When an ordered monolayer of the phosphonic acid C12H11O3P (R-PO(OH)2 → RPO3H* + ½ H2, R = biphenyl-4-yl) on bare Ir(111) surface (4.49 molecules per nm², 2 per cell) is calculated with rev-vdW-DF2, the average number of bonds to the surface is 2 per molecule and the mean d(O_mol–Ir_surf) is 2.18 Å. We ran rev-vdW-DF2 on an ordered monolayer of the aminosilane C10H12F5NSi (O-H* + R-SiMe2(NMe2) → O-SiMe2R* + HNMe2, R = pentafluorophenyl) on α-Al2O3(0001) (hydroxylated, 15.3 μ-OH/nm²) (2.56 molecules per nm², 2 per cell) and found that its average number of bonds to the surface is 1 per molecule and its mean d(Si_mol–O_surf) is 1.65 Å. When an ordered monolayer of the alkyne C8H6 (Ge-H* + R-C≡CH → Ge-CH=CHR*, R = phenyl) on Ge(111), with one H on each top Ge atom (4.81 molecules per nm², 2 per cell) is calculated with rev-vdW-DF2, the average number of bonds to the surface is 1 per molecule and the mean d(C_mol–Ge_surf) is 1.95 Å. We ran rev-vdW-DF2 on an ordered monolayer of the carboxylic acid C8H8O2 (R-COOH → RCOO* + H*, R = benzyl, H* on a surface anion) on bare anatase TiO2(101) (2.58 molecules per nm², 1 per cell) and found that its average number of bonds to the surface is 2 per molecule and its mean d(O_mol–Ti_surf) is 2.08 Å.